{"compound": "cubic intermetallic HfIrAl", "space_group": "No. 216", "method": "vdW-DF2", "lowest zone-centre optic mode frequency (negative when imaginary) [cm-1]": 121.5}